crystal, case, method, remark, result
amorphous Ga-Zn oxide (Ga:Zn = 5:1), "O atom (neighbours Ga at 1.81 Å (which has 4 O), Ga at 1.90 Å (4 O), Zn at 1.93 Å (3 O); 2.77 Å from the defect) at an O vacancy holding one H (charge +1; as H on metal; the missing O was bonded to 2 Ga and 1 Zn; nearest metals Ga at 1.6 Å, Zn at 2.3 Å, Ga at 2.8 Å, Ga at 2.8 Å and Ga at 3.2 Å)", r2SCAN, such values missed their lab check; a learned potential made the glass, quadrupole coupling C_Q of ¹⁷O 5.28 MHz; field-gradient asymmetry η 0.87
amorphous Ga-Zn oxide (Ga:Zn = 1:5), "O atom (bonded to 4 Zn at 1.85 to 2.06 Å), defect-free, quenched sample 3", r2SCAN, such values missed their lab check; a learned potential made the glass, quadrupole coupling C_Q of ¹⁷O 1.93 MHz; field-gradient asymmetry η 0.32
amorphous indium-zinc oxide (1:3 In:Zn), "O atom (bonded to 3 In and 1 Zn at 2.00 to 2.36 Å), non-defective cell, melt-quench realization 7", r2SCAN, such values missed their lab check; a learned potential made the glass, quadrupole coupling C_Q of ¹⁷O -2.12 MHz; field-gradient asymmetry η 0.22
amorphous gallium-zinc oxide (2:1 Ga:Zn), "O atom (bonded to 3 Ga; 2.84 Å from the defect) at an O vacancy (charge 0; the missing O was bonded to 2 Ga and 1 Zn; nearest metals Ga at 1.5 Å, Ga at 1.6 Å, Zn at 3.3 Å, Ga at 3.3 Å and Ga at 3.5 Å)", HSE06 on r2SCAN geometries, such values missed their lab check; a learned potential made the glass, quadrupole coupling C_Q of ¹⁷O 5.02 MHz
amorphous oxide with a metal composition of In:Ga:Zn = 3:2:1, "O atom (bonded to 1 In, 1 Ga and 2 Zn; 3.22 Å from the defect) at interstitial H (charge -1; as a hydroxyl; nearest metals Ga at 2.5 Å, In at 2.6 Å, Zn at 2.6 Å, Zn at 3.0 Å and In at 3.1 Å)", HSE06 on r2SCAN geometries, "such values missed their lab check; a learned potential made the glass; it may ionize in a larger cell; metals trap two of the electrons, and in HSE06 such forms are almost never as stable as charge +1; includes a lasting rearrangement of the glass", quadrupole coupling C_Q of ¹⁷O -2.10 MHz
a-In₂O₃, "O atom (bonded to 4 In; 3.58 Å from the defect) at an O vacancy (charge 0; the missing O was bonded to 4 In; nearest metals In at 1.8 Å, In at 1.9 Å, In at 2.2 Å, In at 2.9 Å and In at 3.5 Å)", HSE06 on r2SCAN geometries, such values missed their lab check; a learned potential made the glass; it may ionize in a larger cell, quadrupole coupling C_Q of ¹⁷O 5.46 MHz
amorphous In-Ga-Zn oxide (In:Ga:Zn = 5:1:3), "O atom (bonded to 2 In and 1 Zn; to 3 In and 1 Zn without the defect; 2.40 Å from the defect) at interstitial H (charge -1; as a hydroxyl; nearest metals In at 2.3 Å, Zn at 2.5 Å, In at 2.5 Å, In at 2.7 Å and Zn at 3.0 Å)", r2SCAN, "such values missed their lab check; a learned potential made the glass; metals trap two of the electrons, and in HSE06 such forms are almost never as stable as charge +1; includes a lasting rearrangement of the glass", quadrupole coupling C_Q of ¹⁷O 4.73 MHz; field-gradient asymmetry η 0.16
amorphous indium-gallium oxide (1:1 In:Ga), "O atom (bonded to 1 In and 2 Ga; to 2 In and 2 Ga without the defect; 3.87 Å from the defect) at an O vacancy holding two H (charge +2; as one H on metal and a hydroxyl; the missing O was bonded to 3 In and 1 Ga; nearest metals In at 2.0 Å, In at 2.2 Å, Ga at 2.4 Å, In at 2.8 Å and In at 3.8 Å)", HSE06 on r2SCAN geometries, such values missed their lab check; a learned potential made the glass, quadrupole coupling C_Q of ¹⁷O 5.51 MHz
amorphous InGaZnO4 of low density (5.24 g/cm³), "O atom (bonded to 1 Ga and 3 Zn; 3.16 Å from the defect) at an O vacancy with one H 2.4 Å away (charge -1; as H on metal; the missing O was bonded to 1 Ga and 2 Zn; the metals nearest to the vacant site are Zn at 1.5 Å, Ga at 1.6 Å, Zn at 1.6 Å, Zn at 3.5 Å and Ga at 3.6 Å)", LAK on r2SCAN geometries, "such values missed their lab check; a learned potential made the glass; metals trap two of the electrons, and in HSE06 such forms are almost never as stable as charge +1", quadrupole coupling C_Q of ¹⁷O -1.89 MHz
amorphous gallium-zinc oxide (1:1 Ga:Zn), "O atom (bonded to 1 Ga and 3 Zn; 2.97 Å from the defect) at interstitial H (charge -1; as H on metal; nearest metals Zn at 1.6 Å, Zn at 1.8 Å, Ga at 2.8 Å, Zn at 2.9 Å and Zn at 2.9 Å)", r2SCAN, such values missed their lab check; a learned potential made the glass; usually not the lowest form at this charge, quadrupole coupling C_Q of ¹⁷O -2.95 MHz; field-gradient asymmetry η 0.53
amorphous oxide with a metal composition of In:Ga:Zn = 1:3:6, "O atom (bonded to 1 Ga and 2 Zn; 3.36 Å from the defect) at an O vacancy (charge 0; the missing O was bonded to 4 Zn; nearest metals Zn at 1.6 Å, Zn at 1.8 Å, Zn at 1.9 Å, Zn at 2.6 Å and Ga at 3.5 Å)", r2SCAN, such values missed their lab check; a learned potential made the glass, quadrupole coupling C_Q of ¹⁷O 4.93 MHz; field-gradient asymmetry η 0.53
amorphous oxide with a metal composition of In:Ga:Zn = 5:1:6, "O atom (bonded to 2 In and 2 Zn; 3.83 Å from the defect) at interstitial H (charge -1; as a hydroxyl; nearest metals Zn at 2.4 Å, Zn at 2.4 Å, In at 2.6 Å, In at 2.7 Å and Ga at 3.1 Å)", LAK on r2SCAN geometries, "such values missed their lab check; a learned potential made the glass; it may ionize in a larger cell; metals trap two of the electrons, and in HSE06 such forms are almost never as stable as charge +1", quadrupole coupling C_Q of ¹⁷O -1.91 MHz